Simulation summary

r²SCAN run on NiAl2Si (P-3m1, no. 164) finished: ⟨q_Bader⟩(Ni) = -2.31 e, ⟨q_Bader⟩(Al) = 1.79 e, ⟨q_Bader⟩(Si) = -1.26 e
r²SCAN run on Ba3CuGa4 (Pmmn, no. 59) finished: ⟨q_Bader⟩(Ba) = 1.16 e, ⟨q_Bader⟩(Cu) = -0.54 e, ⟨q_Bader⟩(Ga) = -0.73 e
r²SCAN run on Sc3InAl (Cmcm, no. 63) finished: ⟨q_Bader⟩(Sc) = 1.05 e, ⟨q_Bader⟩(In) = -1.55 e, ⟨q_Bader⟩(Al) = -1.17 e
r²SCAN+rVV10 run on CaSn2O3 (Pnma, no. 62) finished: ⟨q_Bader⟩(Ca) = 1.58 e, ⟨q_Bader⟩(Sn) = 1.29 e, ⟨q_Bader⟩(O) = -1.38 e
r²SCAN+rVV10 run on PbPtH2F8 (C2/m) finished: ⟨q_Bader⟩(Pb) = 1.67 e, ⟨q_Bader⟩(Pt) = 2.03 e, ⟨q_Bader⟩(H) = 0.75 e, ⟨q_Bader⟩(F) = -0.65 e
r²SCAN run on Pd6B (Fddd, no. 70) finished: ⟨q_Bader⟩(Pd) = -0.08 e, ⟨q_Bader⟩(B) = 0.47 e
r²SCAN run on NaUPd6 (P4/mmm, no. 123) finished: ⟨q_Bader⟩(Na) = 0.78 e, ⟨q_Bader⟩(U) = 1.62 e, ⟨q_Bader⟩(Pd) = -0.40 e
r²SCAN+rVV10 run on V2O5 (Pnma, no. 62) finished: ⟨q_Bader⟩(V) = 2.30 e, ⟨q_Bader⟩(O) = -0.92 e
r²SCAN run on Cs2Pd3(P2O7)2 (Cmc21, no. 36) finished: ⟨q_Bader⟩(Cs) = 0.93 e, ⟨q_Bader⟩(Pd) = 1.00 e, ⟨q_Bader⟩(P) = 3.85 e, ⟨q_Bader⟩(O) = -1.45 e
r²SCAN run on La3SbO3 (C2/m, no. 12) finished: ⟨q_Bader⟩(La) = 1.95 e, ⟨q_Bader⟩(Sb) = -1.66 e, ⟨q_Bader⟩(O) = -1.40 e
r²SCAN run on CeCuSb2 (P4/nmm, no. 129) finished: ⟨q_Bader⟩(Ce) = 1.49 e, ⟨q_Bader⟩(Cu) = -0.10 e, ⟨q_Bader⟩(Sb) = -0.70 e
r²SCAN run on ZrTiRh2Sb2 (Pm) finished: ⟨q_Bader⟩(Zr) = 1.66 e, ⟨q_Bader⟩(Ti) = 1.48 e, ⟨q_Bader⟩(Rh) = -1.31 e, ⟨q_Bader⟩(Sb) = -0.25 e
r²SCAN+rVV10 run on CsEuZnSe3 (Cmcm, no. 63) finished: ⟨q_Bader⟩(Cs) = 0.81 e, ⟨q_Bader⟩(Eu) = 1.66 e, ⟨q_Bader⟩(Zn) = 0.73 e, ⟨q_Bader⟩(Se) = -1.07 e
r²SCAN run on Fr2ThF7 (C2/c, no. 15) finished: ⟨q_Bader⟩(Fr) = 0.95 e, ⟨q_Bader⟩(Th) = 3.04 e, ⟨q_Bader⟩(F) = -0.71 e
r²SCAN run on τ-Ni21Sn2B6 finished: ⟨q_Bader⟩(Ni) = 0.02 e, ⟨q_Bader⟩(Sn) = 0.68 e, ⟨q_Bader⟩(B) = -0.30 e
r²SCAN+rVV10 run on C16H20Mo6N6O22Zn (P-1, no. 2) finished: ⟨q_Bader⟩(Zn) = 1.44 e, ⟨q_Bader⟩(Mo) = 2.78 e, ⟨q_Bader⟩(C) = 0.25 e, ⟨q_Bader⟩(O) = -1.03 e, ⟨q_Bader⟩(N) = -0.97 e, ⟨q_Bader⟩(H) = 0.31 e